Calculated properties

According to r²SCAN, hexagonal YScGa$_{6}$ (space group P$\bar{6}$m2) has a C$_{abs}$/V of a small sphere in water (400–700 nm) of 9.2 μm²/μm³ and a C$_{abs}$/V of a small sphere in water (700–1350 nm) of 3.0 μm²/μm³.
According to r²SCAN, tetragonal MgTa$_{2}$Ir$_{2}$ (space group P4/mbm) has a C$_{abs}$/V of a small sphere in water (400–700 nm) of 11 μm²/μm³ and a C$_{abs}$/V of a small sphere in water (700–1350 nm) of 4.4 μm²/μm³.
According to r²SCAN, orthorhombic BaPdScS$_{3}$ (space group Cmcm) has a C$_{abs}$/V of a small sphere in water (400–700 nm) of 9.0 μm²/μm³ and a C$_{abs}$/V of a small sphere in water (700–1350 nm) of 8.0 μm²/μm³.
According to r²SCAN, tetragonal Sc$_{3}$P$_{2}$Se (space group I4/mmm) has a C$_{abs}$/V of a small sphere in water (400–700 nm) of 12 μm²/μm³ and a C$_{abs}$/V of a small sphere in water (700–1350 nm) of 13 μm²/μm³.
At the r²SCAN+U level, orthorhombic NiIrO$_{4}$ (space group Cmmm) shows a C$_{abs}$/V of a small sphere in water (400–700 nm) of 18 μm²/μm³ and a C$_{abs}$/V of a small sphere in water (700–1350 nm) of 5.2 μm²/μm³.
According to r²SCAN, LaNiZn2 (space group R3m) has a C$_{abs}$/V of a small sphere in water (400–700 nm) of 21 μm²/μm³ and a C$_{abs}$/V of a small sphere in water (700–1350 nm) of 4.6 μm²/μm³.
According to r²SCAN, perovskite-type HoRh$_{3}$B has a C$_{abs}$/V of a small sphere in water (400–700 nm) of 10 μm²/μm³ and a C$_{abs}$/V of a small sphere in water (700–1350 nm) of 3.5 μm²/μm³.
According to r²SCAN, orthorhombic Ca$_{4}$InGa$_{3}$ (space group Pmm2) has a C$_{abs}$/V of a small sphere in water (400–700 nm) of 27 μm²/μm³ and a C$_{abs}$/V of a small sphere in water (700–1350 nm) of 4.0 μm²/μm³.